DFT results

ωB97M-V//r2SCAN+rVV10 gives W(CO)6 adsorbed on OH-terminated amorphous Al2O3 (7.2 OH nm⁻²) (molecular adsorption, coverage 0.90 nm⁻²) (remark: not checked against measurements; one small patch, and a learned potential made the glass; the surface is metastable, as it has a lower form; a bond of the surface opens) an adsorption energy (negative if bound) of -0.86 eV.
DD-r2SCAN gives a N interstitial defect in monoclinic hafnium dioxide in No. 14 (M_tot = 1 μ_B at q = 0, M_tot = 0 μ_B at q = -1) (remark: such values missed their lab check) an emission width at 0 K (electron capture at charge 0) of 0.53 eV.